DFT results

bare Ru(0001) versus amorphous Si2N2O with 1.7 NH2, 3.4 OH and 3.4 NH per nm², initial uptake of bis(ethylcyclopentadienyl)ruthenium after the inhibitor aniline (100 Pa; a layer with a one-molecule gap in each cell wherever it stays), precursor at 10 Pa by transition-state theory on r2SCAN+rVV10 (no better than guessing on published processes) (remark: this method missed its lab check on sticking probabilities; first steps on ideal surfaces, not a film's selectivity; one patch of a glass that a learned potential made; the slab has a lower form; this approach missed its lab check on selectivity; uptake on Ru(0001) may be too high; uptake on Si2N2O may be too high) => log10 of the relative uptake rate on Ru(0001) versus Si2N2O at 150 °C 23.9, log10 of the relative uptake rate on Ru(0001) versus Si2N2O at 250 °C 19.2, log10 of the relative uptake rate on Ru(0001) versus Si2N2O at 350 °C 16.1